HSE06, with the vacuum from r2SCAN+rVV10 run on HfZrO₂(TeO₃)₂ (100) (space group P2₁) finished: HSE06 depth of the valence band maximum below the vacuum level = 6.45 eV, depth of the HSE06 conduction band edge below the vacuum level at the most stable surface = 1.47 eV